Calculated properties

unsaturated bond on Ge coordinated by three O atoms close to where nitrided GeO<sub>2</sub> meets the Ge(001) surface, 5.1 Å into the amorphous GeO2 from interface 1, total charge 0, reaction: Ge• + HF → Ge-F + H / HISS (remark: one path at one site in one model; the released atom ends up bonded, not free; an end point may not be fully relaxed; not checked against measurements) / ΔE<sub>IS</sub> vs. DB⁰ + HF(g) -0.23 eV